Simulation summary

Compound & Space group & experiment & Theory & Result \\
\hline
MgSe & R3m & MgSe (zinc blende, F-43m): band gap = 4.05 eV (300 K) & HSE06 & calculated lowest direct bandgap 3.630 eV \\
SrMgS2O8 & R-3 & - & HISS & calculated lowest direct bandgap 9.489 eV; Hill-averaged shear modulus G$_H$ 38.18 GPa; Young's modulus E in the Hill approximation 94.10 GPa; single-crystal elastic constant C11 127.7 GPa; single-crystal elastic constant C12 37.40 GPa; single-crystal elastic constant C13 35.44 GPa \\
Ag$_2$ZnSiTe$_4$ & I-4, tetragonal & - & evGW0@r2SCAN & calculated lowest direct bandgap 1.615 eV \\
ZrSn$_2$S$_6$ & C2/m, monoclinic & - & HISS & calculated lowest direct bandgap 1.835 eV \\